DFT results

| compound | symmetry | system | theory | remark | result | expt. |
|---|---|---|---|---|---|---|
| Cu2HgSnTe4 | I-42m | Mn substituting for Cu, 1 in 8 | AM05 | doubtful: the moment doesn't fit the electron count, so bands are partly filled on this k-mesh | net spin magnetisation per cell 4.75 μB; maximum atom-resolved spin moment 4.310 μB | - |
| rock salt gallium nitride | Fm$\bar{3}$m | Mo$_{Ga}$, 1 in 27 | GGA-PBEsol | doubtful: the moment doesn't fit the electron count, so bands are partly filled on this k-mesh | theoretical largest energy gap near the Fermi level 0.740 eV; theoretical ε(lowest unoccupied) − ε(highest occupied) 0.000 eV | undoped GaN (hexagonal, P63mc): band gap 3.44 eV (298 K) |
| Co$_{2}$PdNi$_{4}$ intermetallic | R3m | (11$\bar{2}$0) facet, 5.0 Å film | GGA-PBEsol | - | magnetization M 1.0 μB per atom | - |
| CoNi2Cu | P4/mmm | Pd substituting for Cu, 1 in 8 | GGA-PBEsol | - | length of lattice vector a 2.472 Å; length of lattice vector c 7.017 Å; average nearest-neighbor distance at the 12-coordinate dopant site 2.533 Å; change in cell volume per atom 1.221 % | - |
| NbV$_{6}$Mo$_{2}$ intermetallic | C2/m | (100) facet, 9.1 Å film | rev-vdW-DF2 | doubtful: it includes the strain energy of another functional's geometry | surface formation energy 3.0 J/m^2 | - |
| YSc2N3 | P4/nmm | - | MACE-MPA-0 (machine-learned potential) | - | min. optical phonon freq. at Γ (imag. as negative) 117.2 cm-1 | - |
| ZrAuZn$_{2}$ intermetallic | F$\bar{4}$3m | Al$_{Zn}$ (next to 4 Au and 4 Zn), 1 in 16 | AM05 | - | N(E) within ~0.4 eV of E$_{F}$ 0.358 states/eV per atom | - |
| iridium manganese telluride Ir$_{2}$MnTe$_{6}$ | C2/m | (010) facet, 7.9 Å film | GGA-PBEsol | - | theoretical band gap 0.0 eV | - |
| ZrAuInSn intermetallic | Pmmm | neutral Zr$_{Au}$, 32-atom cell | HISS | - | N(E) within ~0.4 eV of E$_{F}$ 0.367 states/eV per atom | - |
| tin disulfide | I4$_{1}$/amd | Fe$_{Sn}$, 1 in 8 | DD-r²SCANH | doubtful | theoretical largest energy gap near the Fermi level 1.593 eV | undoped SnS2 (hexagonal, P-3m1): band gap 2.3 eV |
| K3CuC4N4 | R3c | As substituting for C (2-fold site), 1 in 8 | HSE06 hybrid DFT | - | theoretical largest energy gap near the Fermi level 2.376 eV; theoretical ε(lowest unoccupied) − ε(highest occupied) 1.193 eV; net spin magnetisation per cell 1 μB; maximum atom-resolved spin moment 0.316 μB | - |
| hafnium tantalum tungsten silicide HfTaW$_{2}$Si$_{2}$ | Fmm2 | - | HISS | - | N(E) within ~0.2 eV of E$_{F}$ 0.511 states/eV per atom | - |